Calculated properties

We ran DFT (r2SCAN) on Al6 Cu1 Ru2 (No. 12) and found that its distance from ruthenium to the closest atom in its first coordination shell is 2.575 angstrom and its largest Ru–ligand distance in the first coordination shell is 3.187 angstrom.
When SrCa3Ru2Ga2 (Cm) is calculated with DFT (r2SCAN), the distance from ruthenium to the closest atom in its first coordination shell is 2.439 angstrom and the largest Ru–ligand distance in the first coordination shell is 2.446 angstrom.
When N5 Ru1 Zr5 (No. 12) is calculated with DFT (r2SCAN), the distance from ruthenium to the closest atom in its first coordination shell is 2.264 angstrom and the largest Ru–ligand distance in the first coordination shell is 2.308 angstrom.